First-principles data

At the r²SCAN+rVV10 level, the reaction P=O + NH3 → P(NH2)-OH of one molecule with one P=O bond in borophosphosilicate glass with three B and two P to 14 Si (modelled as Si28B6P4O75) (at one 1.45 Å bond picked for a low transition state, with the attacked P bonded to O at 1.45, O at 1.56, O at 1.57 and O at 1.58 Å, and the double bond's O to P at 1.45 Å, the 1st of 2 such, in the product) (remark: the glass is a bond-switching model) shows a distance from the attacked P to the double bond's O of 1.59 Å, a distance from the attacked P to the molecule's N of 1.72 Å, a distance from the molecule's N to the transferred H of 2.12 Å and a distance from the double bond's O to the transferred H of 0.98 Å.
According to rev-vdW-DF2, cyclo[CCH(O)CH2CHCHCH]* on Ru(10-11) (remark: this method missed its lab check) has a formation energy (against H2O(g), CH4(g) and H2(g)) of 4.68 eV.
According to rev-vdW-DF2, the reaction Mo(N(CH3)2)4* + O* → Mo(CH3NCH2)(N(CH3)2)3* + OH* on Mo(110) (remark: this method puts whole depositions too far uphill) has a reaction energy (each species adsorbed separately) of -0.09 eV.
According to LAK on r²SCAN geometries, an O atom (bonded to 3 Ga; 2.53 Å from the defect) at an O vacancy holding one H (charge -1; as H on metal; the missing O was bonded to 2 Ga and 1 Zn; nearest metals Zn at 1.9 Å, Ga at 2.0 Å, Ga at 2.7 Å, Ga at 3.2 Å and In at 3.4 Å) in In-Ga-Zn oxide (amorphous, 1:3:2 metal atomic ratio) (remark: such values missed their lab check; a learned potential made the glass; metals trap two of the electrons, and in HSE06 such forms are almost never as stable as charge +1) has a quadrupole coupling C_Q of ¹⁷O of 5.87 MHz.